Simulation summary

rutile germanium oxide, lanthanum-on-germanium substitution; HSE06 (remark: this charge state isn't settled); minimum La–O interatomic distance in charge state +1 2.20 Å; displacement of La from the lattice site in charge state +1 0.47 Å